- BaSrGa4O8 [F-43m, No. 216]: r²SCAN+D4 (remark: doubtful: the cell and its end members may not have kept one structure) energy of mixing ΔE_mix (reference states: SrGa2O4 and BaGa2O4, both in space group Fd-3m) 6.039 meV atom⁻¹